Calculated properties

Crystal & Symmetry & Case & Functional & Remark & Result \\
\hline
YAlCO & #186 & (11-20)-oriented surface, 8.6 Å film & N12-SX & - & calculated energy band gap 2.03 eV \\
PuOBr & #129 & (100)-oriented surface, 6.1 Å film & GGA-PBEsol & doubtful & density of states within about 0.2 eV of the Fermi energy 1.765 states/eV per atom; spin polarization around the Fermi energy 100 % \\
Pd$_3$AuSn & #15 & - & GGA-PBEsol & - & bulk modulus 173 GPa \\
Co$_3$NiAu$_2$Cu$_2$N$_2$ & #69 & - & LDA & doubtful: it includes the strain energy of another functional's geometry & excess enthalpy over a mechanical mixture of P4/mmm Ni$_2$AuCuN and P4/mmm Co$_2$AuCuN 9.120 meV/atom \\
InAlPSb & #156 & neutral Al interstitial (Al$_{\mathrm{i}}$), 36-atom cell & r²SCAN & - & greatest distance moved by any host atom 2.701 angstrom \\
RuAg2S2F4 & C2/m & - & r²SCAN+rVV10 & - & magnetization M 0.16 μB/atom \\
NbMoS$_2$Se$_2$ & #6 & P-on-Se substitution (PSe) (site 4 of 4), 1 in 8 & r²SCAN+D3(BJ) & - & energy of substitution 1.61 eV \\
Eu$_2$Zn$_3$In & #8 & - & GGA-PBEsol & - & mean atomic volume 22.3 Å³ per atom \\
Ag$_2$CuInS$_4$ & #82 & - & r²SCAN & - & mean atomic volume 22.0 Å³ per atom \\
CaAl2O4 & P21/m & Pt substituting for Al (site 2 of 2), 12.5% Pt & r²SCAN+D3(BJ) & - & total magnetic moment per cell 1 μ_B; maximum local spin moment 0.546 μ_B \\
Ni2Pt2TiSi3 & P2 & - & HSE03 & - & density of states within about 0.4 eV of the Fermi energy 0.375 states/eV per atom \\
Mo$_3$S$_5$Te & #8 & - & HSE06+D3 & - & mean interlayer distance 6.494 angstrom \\
BaSbAs & #11 & Sr-on-Ba substitution (SrBa), 1 in 8 & PET-OMat-S (machine-learned potential) & - & energy of substitution 0.16 eV \\
SrZn$_2$F$_6$ & #162 & (11-20)-oriented surface, 8.0 Å film & HISS & doubtful: it includes the strain energy of another functional's geometry & γ$_{surf}$ 0.56 J/m^2 \\
RbScGaF$_7$ & #38 & - & r²SCAN & - & mean atomic volume 13.5 Å³ per atom \\
A15 V$_3$Pt & - & - & HSE03 & - & bulk modulus 246 GPa \\
Sc3RhCo2Ge3 & Amm2 & (010) surface, 11.0 Å film & r²SCAN+rVV10 & - & γ$_{surf}$ 2.36 J/m^2 \\
SrHN & #107 & (100)-oriented surface, 9.4 Å film & HSE & - & calculated energy band gap 1.13 eV \\
Ag$_3$AuSe$_2$ & #155 & (10-10)-oriented surface, 4.2 Å film & LDA & doubtful: it includes the strain energy of another functional's geometry & γ$_{surf}$ 0.43 J/m^2 \\
VNi$_2$Si$_3$ & #115 & Bi-on-Si substitution (Bi$_{\mathrm{Si}}$) (site 1 of 3), 8.33% Bi & GGA-PBEsol & doubtful: the average over energy may be far from the value at the Fermi level itself, and can even change the other way & density of states within about 0.4 eV of the Fermi energy 0.690 states/eV per atom \\
Ti4CuGa5 & P4/m & (110) surface, 4.4 Å film & HSE & - & calculated energy band gap 0.00 eV \\
Sr$_3$ScCrO$_6$ & #167 & - & MACE-MPA-0+D3(BJ) (machine-learned potential) & not the ground state & C$_{44}$ 56.61 GPa; polycrystalline Poisson's ratio ν (Hill average) 0.257 \\
Ti$_3$NbPt$_{12}$ & #123 & neutral Ti vacancy (VTi) (site 2 of 2), 32-atom cell, from the pure elements & r²SCAN & - & formation enthalpy 2.49 eV \\
Ru$_3$B & #63 & - & r²SCAN+D3(BJ)-ATM+SOC & - & density of states within about 0.2 eV of the Fermi energy 0.763 states/eV per atom \\
Ba$_2$Ta$_2$O$_7$ & #63 & neutral Ba vacancy (VBa) (12-fold site), 44-atom cell, from the pure elements & r²SCAN+rVV10 & - & formation enthalpy 10.36 eV \\
YAl$_3$O$_6$ & - & (100) thin film, about 10 Å thick (on the ordered crystal's own axes), with In for the outermost Al & HISS & doubtful: the cells may differ in a second way, such as a distortion that only some of them made, so their differences needn't come from the stated change & ionisation energy 6.06 eV \\
Hf$_3$Zr$_6$N & #36 & C-on-N substitution (CN), 1 in 4 & GGA-PBEsol & - & density of states within about 0.4 eV of the Fermi energy 0.836 states/eV per atom \\
Rb2AgCl7 & C2/m & (010) surface, 13.7 Å film & mBEEF & - & calculated energy band gap 0.95 eV \\
CaIn$_3$ & #194 & neutral Ca-on-In antisite (CaIn), 24-atom cell & r²SCAN & - & average outward breathing displacement of the defect's nearest neighbours 0.038 angstrom; greatest distance moved by any host atom 0.180 angstrom \\
Nb3Mo5 & Im-3m & - & r²SCAN & - & ρ$_{calc}$ 9.595 g/cm³; average nearest-neighbor distance 2.773 angstrom; lattice parameter along the a axis 6.403 angstrom; average distance d$_{avg}$ from Nb to the 8 nearest atoms 2.773 angstrom \\
CuSeO4 & P-1 & H substituting for O (site 2 of 4), 1 in 24 & r²SCAN+D4 & - & total magnetic moment per cell 5 μ_B; maximum local spin moment 0.706 μ_B \\
AgSn2TeSe3 & R-3m & neutral Ag vacancy, 28-atom cell, from the pure elements & SCAN+rVV10 & doubtful: it includes the strain energy of another functional's geometry & formation enthalpy -0.12 eV \\